Calculated properties

Cs2 Hg3 Sn2 (P-43m) / PBE / formation energy per atom -0.15 eV per atom
In1 Na3 O3 (C2/m) / PBE / formation energy per atom -1.35 eV per atom
Ba4 K2 Nb2 O11 (P1) / r2SCAN / formation energy per atom -2.73 eV per atom
Cs2Rb2V3F10 (I4/mmm) / r2SCAN+U / formation energy per atom -3.04 eV per atom